compound & symmetry & case & theory & result \\
\hline
Pb3C2Ge & P3m1 & - & WC & density of states within about 0.2 eV of the Fermi level 0.240 states/eV per atom \\
AuCu2AsSe3S & Cm & +1.5% uniaxial strain along [001] & GGA-PBE & density of states within about 0.2 eV of the Fermi level 0.557 states/eV per atom; energy relative to the unstrained cell 0.348 meV/atom; uniaxial stress, positive in tension 0.375 GPa \\